First-principles data

At the HSE06@PBE level, the (11-20) surface plane of CuPt-ordered Ga0.5Al0.5As (12.2 Å thick film) shows a computed band gap of 1.6 eV.
According to BLYP, In on the Ge site (In_Ge) (next to 3 Ge and 1 Si) in ordered Ge0.4Si0.6 (space group C2/m, No. 12) (sublattice concentration 1/12) (remark: doubtful: it includes the strain energy of another functional's geometry) has a substitution energy of 0.8 eV.
According to DFT (r2SCAN), the (010) surface plane of ScTaO4 (scandium tantalum oxide) (space group P-1, No. 2) (5.1 Å thick film) has an ionization potential of 4.0 eV.
At the DFT (LDA) level, the (10-10) surface plane of WZ AlAs (6.9 Å thick film) shows a surface energy of 0.8 J/m².
At the r2SCAN+rVV10 level, a two-dimensional crystal of BN (space group P-6m2, No. 187) (1L) shows a hole mass (harmonic mean over directions) of 0.652 m_e.
At the SevenNet-0 (machine-learned potential) level, a neutral Hf-site vacancy (V_Hf) (site 1 of 3) in Hf3ZrNb2N6 (hafnium zirconium niobium nitride) (space group P3m1, No. 156) (supercell size: 36 atoms, reference: pure elements) shows a formation energy of 2.3 eV.
According to vdW-DF, the (001) surface plane of MgO (magnesium oxide) (space group Fm-3m, No. 225) (10.6 Å thick film) has an ionization potential of 5.2 eV. In experiments on MgO (Fm-3m), the ionisation energy is 6.7 eV (MIES).
According to Stillinger-Weber (force field), Hg2Zn2SeSTe2 (space group Pm, No. 6) has a shear modulus (Hill average) of 19.05 GPa, a Young's modulus (Hill average) of 51.99 GPa, a highest zone-centre vibration of the computed cell of 407.2 cm⁻¹ and an energy of mixing from HgZnSTe and HgZnSeTe in the R3m structure of 2.827 meV/atom.
According to PBE+D3(BJ), a sheet of WMoS3Se (space group Pm) (3 layers) has a cleavage energy of 0.6 J/m².
At the PBE+D3(BJ) level, a neutral Te-site vacancy (V_Te) (site 3 of 6) in ordered Hg0.5Zn0.5Te (space group P3m1, No. 156) (supercell size: 36 atoms, reference: pure elements) (remark: doubtful: it includes the strain energy of another functional's geometry) shows a formation energy of 1.9 eV.
According to DFT-PBE, the (010) surface plane of Fe2GaN3 (iron gallium nitride) (space group Imm2, No. 44) (4.7 Å thick film) (remark: doubtful) has a mean distance to the nearest neighbour of 1.771 Å, a distance between the film's outermost nuclei of 3.634 Å and a shortest distance between two atoms of 1.712 Å.
At the DFT-PBEsol level, HfZrTiGeO8 (space group I-4, No. 82) shows a volume of 10 Å³ per atom.
At the DFT-PBE level, W on the Nb site (W_Nb) in Li2NbAsO6 (space group R3, No. 146) (sublattice concentration 1/4) (remark: doubtful: it includes the strain energy of another functional's geometry) shows a substitution energy of 2.2 eV.
At the GLLB-SC level, a two-dimensional crystal of 3R-GaSe (3-layer slab) shows a hole mass (harmonic mean over directions) of 2.934 m_e.
At the DFT (LDA) level, a neutral Pt interstitial in TaPtSe4 (space group P-3m1) (24-atom cell, from the pure elements) (remark: doubtful: it includes the strain energy of another functional's geometry) shows a formation energy of 0.5 eV.
At the DFT (LDA) level, the (100) surface plane of orthorhombic NiGe (space group Pnma, No. 62) (5.3 Å thick film) shows a work function of 4.4 eV.